DFT results

ZrSiO4 (space group F-43m); DFT-LDA; lowest zone-center optical phonon frequency (negative if imaginary): 26.29 cm^-1
NaZnSb (space group P4/nmm); PET-OMat-S (machine-learned potential); lowest zone-center optical phonon frequency (negative if imaginary): 28.21 cm^-1
AgCdC$_{12}$ (space group P6/mmm); PET-OMAD-S (machine-learned potential); lowest zone-center optical phonon frequency (negative if imaginary): -41.17 cm^-1
ordered In$_{0.5}$Al$_{0.5}$P$_{0.75}$Sb$_{0.25}$ (space group Pm); r²SCAN+rVV10; lowest zone-center optical phonon frequency (negative if imaginary): 22.19 cm^-1